Calculated properties

At the r²SCAN+U level, BaCu4FeLa4O13 (space group P4/m, no. 83) shows a r.m.s. amplitude of thermal vibration of Ba along the c-axis at T = 298 K of 0.102 Å, a Ba RMS displacement ⊥ c at 298 K of 0.089 Å, a r.m.s. amplitude of thermal vibration of La along the c-axis at T = 298 K of 0.068 Å, a La RMS displacement ⊥ c at 298 K of 0.078 Å, a r.m.s. amplitude of thermal vibration of Cu along the c-axis at T = 298 K of 0.060 Å and a Cu RMS displacement ⊥ c at 298 K of 0.072 Å.
According to HSE06+SOC, As4Hf2NiPd3Zr (space group Pm, no. 6) has an undoped Seebeck coefficient at 300 K of -3 μV K⁻¹, an undoped Seebeck coefficient at 600 K of -4 μV K⁻¹ and an undoped Seebeck coefficient at 900 K of -4 μV K⁻¹.